Al₂GaAsSb₂ in P3m1 by LAK → calculated VBM–CBM gap 0.71 eV
BiSb3Se4Te2 in Pm, sheet, 2 layers by r²SCAN+D3(BJ) (remark: doubtful) → IP 5.50 eV
A-type Lu2O3 in P-3m1, (0001) surface, 5.8 Å film by r2SCAN meta-GGA (remark: doubtful: it includes the strain energy of another functional's geometry) → surface energy per unit area 1.01 J/m²
ZrTiO₄ (zirconium titanate) in I4̄m2, Pd_Ti defect, 20% Pd-doped by DFT (PBE) → lattice parameter a 3.940 angstrom, unit cell dimension c 10.23 angstrom, average of the 6 shortest interatomic distances from the doping site 2.037 angstrom, volumetric strain based on volume per atom 0.694 %
ZrHf₂C₃ in P3̄m1, P_C defect (next to 3 Hf and 3 Zr), 1 of 12 replaced by r2SCAN meta-GGA → substitution energy 0.45 eV
chalcopyrite magnesium silicon arsenide, (110) slab, d_slab = 6.3 Å by r²SCAN+rVV10 → IP 5.27 eV
Co₃IrRu in Cm by PET-OMat-S (machine-learned potential) → heat of formation 0.09 eV per atom
Ni₃PtGe₂Si₂ in Pm, neutral Ptᵢ defect, 32-atom host supercell, chemical potentials taken from the elemental phases by r2SCAN meta-GGA (remark: doubtful: it includes the strain energy of another functional's geometry) → E_f -0.13 eV
beta-carborundum, (110) slab, d_slab = 6.2 Å, hydrogen termination by HSE06@PBE → IP 5.78 eV
WZr₂HfO₈ in P4̄m2 by DFT (PBEsol) → mean atomic volume 10.6 Å³/atom
bcc strontium, (110) slab, d_slab = 16.5 Å by DFT (PBEsol) → calculated VBM–CBM gap 0.00 eV; vs expt.: bulk Sr (fcc, Fm-3m): band gap 0 eV (a metal, no gap)
AlIn₃P₃As in R3m, neutral V_Al defect, 32-atom host supercell, chemical potentials taken from the elemental phases by WC (remark: doubtful: it includes the strain energy of another functional's geometry) → E_f 4.82 eV
NiPdSi₂ in Pmm2, (110) slab, d_slab = 9.1 Å by r2SCAN meta-GGA → surface energy per unit area 0.84 J/m²
Sr₂Ge (distrontium germanide) in Pnma, (010) slab, d_slab = 7.7 Å by DFT (PBEsol) → surface energy per unit area 0.68 J/m²
Zr₃HfN₄ in Pm3̄m by DFT (PBE) → ρ 8.778 g/cc, nearest-neighbor distance averaged over all atoms 2.291 angstrom, lattice parameter a 4.581 angstrom, mean bond length at the Zr site for 6-fold coordination 2.291 angstrom, mean bond length at the Hf site for 6-fold coordination 2.291 angstrom
BaCsI₃ in Pnma by PBE0@PBE → calculated VBM–CBM gap 5.51 eV